First-principles data

HSE06 with spin-orbit coupling where it matters, averaged at 300 K, over all directions gives rhombohedral Pb₂TeI₂ (R3̄m) a direction-averaged hole mass from HSE06 of 0.34 m_e. r2SCAN+U gives orthorhombic V₂SiO₄ (Pnma) a density ρ of 4.16 g cm⁻³. r2SCAN+rVV10 predicts that KTaTe2 (P63/mmc) has a theoretical band gap of 0.80 eV. DFT (r2SCAN) predicts that monoclinic BT2 (BaTi₂O₅) (C2) has a ΔEf of -3.39 eV/atom. TASK gives ilmenite-type TiSnO₃ a theoretical energy difference ΔEg between the smallest direct and fundamental band gaps in TASK of 0.29 eV. DFT (r2SCAN) predicts that cubic Mn-Ir-Sn compound MnIrSn (110) (F4̄3m) has a WF of 4.44 eV. r2SCAN+U+rVV10 gives Co3Si2O5Cl4 (P31m) (remark: the magnetic order is undecided) a net magnetization of 0.64 μB per atom. strained cells' stresses (r2SCAN) gives tetragonal BeGeN₂ (P4₁2₁2) a longitudinal elastic modulus (AMSET input) of 369 GPa.